First-principles data

r²SCAN gives ZnSe2O5 (C2/c) an elastic stiffness constant C11 of 131 GPa, an elastic stiffness constant C12 of 43.5 GPa, an elastic stiffness constant C13 of 23.7 GPa, an elastic stiffness constant C22 of 130 GPa, an elastic stiffness constant C23 of 37.8 GPa and an elastic stiffness constant C33 of 51.9 GPa.
r²SCAN gives NaAgV2O4F4 (P2/c) an energy separation between the two highest valence bands of 0.00 eV.
r²SCAN+U gives Cu2MnTeO6 (R3, No. 146) an abs(m_spin) on Mn (SOC) of 4.14 Bohr magnetons and a total ms (with SOC) of 3.00 μB per formula unit.
HSE06 predicts that Li5Mn5O12 (C2/m, No. 12) has a calculated min. direct gap of 2.28 eV.
HSE06 predicts that Li3Ni(AsO4)(CO3) (P21/m, No. 11) has a calculated min. direct gap of 5.55 eV.
r²SCAN gives NiPtCuGa (Pmmm, No. 47) an orbital-resolved DOS at EF for Ni 3d (eV⁻¹ per Ni atom) of 0.48, an orbital-resolved DOS at EF for Pt 5d (eV⁻¹ per Pt atom) of 0.19, an orbital-resolved DOS at EF for Cu 3d (eV⁻¹ per Cu atom) of 0.081, an orbital-resolved DOS at EF for Ga 4s (eV⁻¹ per Ga atom) of 0.086 and an orbital-resolved DOS at EF for Ga 4p (eV⁻¹ per Ga atom) of 0.17.
r²SCAN+rVV10 predicts that NaTlIBr (R3m, No. 160) has a me* (DOS) of 1.5 m₀, an effective density of states for electrons at room temperature of 4.7e+19 cm^-3, a gap to the next-higher conduction band of 1.62 eV, an effective mass of holes of 0.98 m₀, a hole density-of-states effective mass of 1.6 m₀ and a NV (300 K) of 4.9e+19 cm^-3.
r²SCAN predicts that CaPaV2O8 (I-4m2, No. 119) has a ρλ product along the least favorable axis of 110 ×10⁻¹⁶ Ω m² and a transport spin polarization of 100 %.